Computed values

DFT (r2SCAN) gives Y3Si on amorphous HfO2 (remark: a learned potential made the glass) a work function of the separated electrode of 3.011 eV.
r2SCAN+rVV10 predicts that the R-3m RbNdO₂(10-14)/F-43m CdTe(110) interface has an interface separation energy of 0.41 J m-2, a shortest distance across the interface of 2.13 angstrom and an interface dipole (ID) of -1.64 eV.
r2SCAN+rVV10 with HSE06 band edges gives C2 Ni5Ge3(001) on P63/mmc WS2(0001) (remark: this method failed a lab check: a barrier's change between two metals on one substrate) an electron Schottky barrier of 0.67 eV and a hole Schottky barrier of 0.83 eV.
dielectric-dependent PBE0 predicts that a-Ga₀.₈Hf₀.₂O₁.₆ in contact with monolayer WSe₂ (remark: a learned potential made the glass; this method failed its lab check) has a calculated Eg,ins of 5.075 eV.